the study of adsorption in HSE06 (starting from r2SCAN's structures) run on Hf2CuGe2PS (P4/nmm), (001) slab finished: H adsorption energy (HSE06) = 0.85 eV, ΔE_ads(CO) at the HSE06 level = -0.41 eV, HSE06 adsorption energy difference E_ads(H) − E_ads(CO) = 1.26 eV
the study of adsorption in HSE06 (starting from r2SCAN's structures) run on R-manganese(IV) oxide, (100) slab finished: H adsorption energy (HSE06) = -2.40 eV
the study of adsorption in HSE06 (starting from r2SCAN's structures) run on TaGe (P213), (110) surface finished: H adsorption energy (HSE06) = -0.99 eV, Cl adsorption energy (HSE06) = -2.03 eV, hydrogen adsorption energy minus chlorine adsorption energy with the HSE06 hybrid functional = 1.04 eV
the study of adsorption in HSE06 (starting from r2SCAN's structures) run on magnesium silicon arsenide (Pna21), (010) slab, slab: large finished: H adsorption energy (HSE06) = 0.30 eV
the study of adsorption in HSE06 (starting from r2SCAN's structures) run on ScHf2CN2 (P4/nmm), (001) slab finished: H adsorption energy (HSE06) = -0.08 eV
the study of adsorption in HSE06 (starting from r2SCAN's structures) run on VRh4Cd4Zn (Cmmm), (010) slab finished: H adsorption energy (HSE06) = 0.51 eV, ΔE_ads(CO) at the HSE06 level = -0.09 eV, HSE06 adsorption energy difference E_ads(H) − E_ads(CO) = 0.60 eV
the study of adsorption in HSE06 (starting from r2SCAN's structures) run on TiNbC2 (R-3m), (10-14) surface finished: H adsorption energy (HSE06) = -0.01 eV
the study of adsorption in HSE06 (starting from r2SCAN's structures) run on FeCoSi2 (P21), (100) slab finished: H adsorption energy (HSE06) = -0.63 eV
the study of adsorption in HSE06 (starting from r2SCAN's structures) run on KBa3Cu8S8 (C2/m), (221) slab finished: H adsorption energy (HSE06) = -0.06 eV, ΔE_ads(CH3) at the HSE06 level = 0.89 eV, HSE06 adsorption energy difference E_ads(H) − E_ads(CH3) = -0.95 eV
the study of adsorption in HSE06 (starting from r2SCAN+rVV10's structures) run on AgAlSiTe4 (I-4), (100) slab, slab: large (remark: at this coverage) finished: H adsorption energy (HSE06) = -1.03 eV
the study of adsorption in HSE06 (starting from r2SCAN+rVV10's structures) run on Ba3GaSe5 (C2/m), (11-1) slab, slab: large finished: H adsorption energy (HSE06) = 0.19 eV
the study of adsorption in HSE06 (starting from r2SCAN's structures) run on Ti28Au12Si2C21 (P-3), (0001) slab finished: H adsorption energy (HSE06) = -0.38 eV, Cl adsorption energy (HSE06) = -0.84 eV, hydrogen adsorption energy minus chlorine adsorption energy with the HSE06 hybrid functional = 0.46 eV
the study of adsorption in HSE06 (starting from r2SCAN+rVV10's structures) run on Ag2Al2Te3Se (C2), (101) slab (remark: at this coverage) finished: H adsorption energy (HSE06) = 0.28 eV
the study of adsorption in HSE06 (starting from r2SCAN's structures) run on K2MgSnO4 (I-4), (100) surface finished: H adsorption energy (HSE06) = 0.26 eV
the study of adsorption in HSE06 (starting from r2SCAN's structures) run on Mn13Ge2I24 (P-31c), (0001) slab, slab: large finished: H adsorption energy (HSE06) = -0.34 eV
the study of adsorption in HSE06 (starting from r2SCAN's structures) run on Ta3Mo2Bi2 (I4/mmm), (001) slab finished: H adsorption energy (HSE06) = 0.52 eV
the study of adsorption in HSE06 (starting from r2SCAN's structures) run on gallium mononitride (P42/mnm), (100) slab, slab: large finished: H adsorption energy (HSE06) = -0.13 eV
the study of adsorption in HSE06 (starting from r2SCAN's structures) run on LaPd2Ga2 (I4/mmm), (103) slab finished: H adsorption energy (HSE06) = -0.61 eV, ΔE_ads(CO) at the HSE06 level = -0.94 eV, HSE06 adsorption energy difference E_ads(H) − E_ads(CO) = 0.34 eV
the study of adsorption in HSE06 (starting from r2SCAN's structures) run on Pd3AuZn3In (R3m), (01-18) slab (remark: on one of two sides that nearly tie) finished: H adsorption energy (HSE06) = -0.29 eV, ΔE_ads(CO) at the HSE06 level = -0.94 eV, HSE06 adsorption energy difference E_ads(H) − E_ads(CO) = 0.65 eV
the study of adsorption in HSE06 (starting from r2SCAN's structures) run on Pt8Si3S (P4/nmm), (001) slab finished: H adsorption energy (HSE06) = -0.48 eV, S adsorption energy (HSE06) = 0.15 eV, hydrogen adsorption energy minus sulfur adsorption energy with the HSE06 hybrid functional = -0.63 eV
the study of adsorption in HSE06 (starting from r2SCAN's structures) run on AgZr3Te6 (P-31m), (0001) surface finished: H adsorption energy (HSE06) = 0.72 eV, ΔE_ads(CO) at the HSE06 level = -0.62 eV, HSE06 adsorption energy difference E_ads(H) − E_ads(CO) = 1.34 eV
the study of adsorption in HSE06 (starting from r2SCAN+rVV10's structures) run on Cs6InAs3 (P21/m), (10-1) slab (remark: at this coverage) finished: H adsorption energy (HSE06) = 0.09 eV
the study of adsorption in HSE06 (starting from r2SCAN's structures) run on chalcopyrite BeSiAs2 (I-42d), (110) surface, slab: large finished: H adsorption energy (HSE06) = -0.37 eV
the study of adsorption in HSE06 (starting from r2SCAN's structures) run on Y6CoV5O24 (F222), (110) slab finished: H adsorption energy (HSE06) = -2.85 eV